Computed values

formula, space group, lab value, method, computed electronic band gap [eV]
YP (yttrium phosphide), F4̄3m, YP (Fm-3m): band gap = 1.0 eV, HSE, 2.37